DFT results

| formula | space group | system | method | remark | result |
|---|---|---|---|---|---|
| tetragonal Ru2Al3 | I4/mmm | S bound to the Ru vacancy, S coordinated by 4 Ru and 5 Al, one Al displaced from its lattice site onto the Ru sublattice | PBEsol on rescaled r2SCAN geometries | not checked against measurements | binding energy of interstitial S to the vacancy (positive if they attract, without zero-point energy) 3.33 eV; binding energy of interstitial S to the vacancy (positive if they attract, with zero-point energy from r2SCAN) 3.35 eV |
| hexagonal tantalum(III) nitride (TaN) | P-6m2 | S bound to the N vacancy, S coordination: 6 Ta + 8 N | r2SCAN | not checked against measurements; the small cell strains the interstitial, raising its energy | binding energy of interstitial S to the vacancy (positive if they attract, without zero-point energy) 8.95 eV; binding energy of interstitial S to the vacancy (positive if they attract, with zero-point energy) 8.95 eV |